[r²SCAN+SOC] Ca3PdGa3Ge2(10-10) slab (space group P-62m, hexagonal), film thickness 6.0 Å: surface energy per unit area = 1.08 J/m^2